Computed values

We ran DFT (r2SCAN) on Sn₂Nb₂O₇ (space group C2/m, monoclinic) and found that its hole mass (harmonic mean over directions) is 0.731 m_e. When KMg₄PAs₂ (space group P4/mmm, tetragonal) (under 1 GPa pressure) is calculated with GLLB-SC, the hole mass (harmonic mean over directions) is 0.684 m_e. When NaCN (space group Cc, monoclinic) (under 0.5 GPa pressure) is calculated with DFT (r2SCAN) (remark: doubtful), the hole mass (harmonic mean over directions) is 3.118 m_e. When thiourea (CH₄N₂S) (space group Pnma, orthorhombic) (under 8 GPa pressure) is calculated with HSE06+D3 (remark: doubtful), the hole mass (harmonic mean over directions) is 0.899 m_e. When TaO₂ (space group I4₁/a, tetragonal) ([110], [001] shear strain component = +4.5%) is calculated with HSEsol, the hole mass (harmonic mean over directions) is 2.415 m_e, the energy relative to the unstrained cell is 7.581 meV/atom and the shear stress is 4.688 GPa. We ran DFT (r2SCAN) on AuAl₂S₃I (space group Cm, monoclinic) and found that its hole mass (harmonic mean over directions) is 1.536 m_e. When CaIn₂CdCl₆ (space group R3, rhombohedral) is calculated with DFT (r2SCAN), the hole mass (harmonic mean over directions) is 2.434 m_e. We ran DFT (PBEsol) on NaAlSTe (space group I2₁2₁2₁, orthorhombic) (remark: doubtful) and found that its hole mass (harmonic mean over directions) is 0.504 m_e.